Computed values

| Formula | Space group | System | Theory | Result |
|---|---|---|---|---|
| LaRhSi | P2₁3 | - | MACE-MPA-0 (machine-learned potential) | heat of formation -0.99 eV per atom |
| RhPt₂Ga₂ | P3̄m1 | - | PET-OMat-S (machine-learned potential) | elastic stiffness coefficient c44 47.99 GPa; Poisson's ratio ν_H in the Hill approximation 0.351; longitudinal wave velocity of the polycrystalline aggregate 4.227 km/s; S-wave velocity of the polycrystalline material 2.023 km/s; Debye temperature from elastic wave velocities 269.2 K |
| Sc6Ir5Pt | Cmmm | neutral Sc-on-Ir antisite (site 1 of 3), 36-atom cell | r²SCAN | density of states within about 0.4 eV of the Fermi energy 0.430 states/eV per atom |
| LaRuIn5 | P4/mmm | neutral In-on-Ru antisite, 28-atom cell | HSE | density of states within about 0.4 eV of the Fermi energy 0.345 states/eV per atom |
| ordered SrSe₀.₈Te₀.₂ | I4/m | S-on-Se substitution, 1/16 substitution | GGA-PBEsol | substitution energy E_sub -0.16 eV |
| Ba₂PtCuSb₂ | P6̄m2 | neutral interstitial C, supercell size: 24 atoms | r²SCAN | density of states within about 0.4 eV of the Fermi energy 0.309 states/eV per atom |
| AgCuAl₂Se₄ | I4̄2m | (100) slab, film thickness 14.0 Å | HISS+SOC | computed minimum direct band gap 1.780 eV |
| Sc₅Si₂Bi | Fmmm | Zn-on-Si substitution, 1/8 substitution | GGA-PBEsol | substitution energy E_sub 1.28 eV |